Calculated properties

ordered Zr$_{0.75}$Hf$_{0.25}$Se$_{0.5}$Te$_{1.5}$ [No. 10], (010) plane strained biaxially by -2.4%
functional: r2SCAN+rVV10
lattice constant a: 9.264 Å
lattice constant b: 3.974 Å
lattice constant c: 9.386 Å
density: 6.612 g/cm³
mean distance to the nearest neighbour: 2.789 Å
shortest distance from Te to its first shell of neighbours: 2.842 Å

monoclinic CBr$_{4}$, at a pressure of 4 GPa
functional: r2SCAN+D3(BJ)
lattice constant a: 19.71 Å
lattice constant b: 10.91 Å
lattice constant c: 19.29 Å
density: 4.610 g/cm³
mean distance to the nearest neighbour: 1.932 Å
shortest distance from C to its first shell of neighbours: 1.927 Å
experiment: CBr4 (C2/c) at ambient pressure: density = 3.42 g/cm³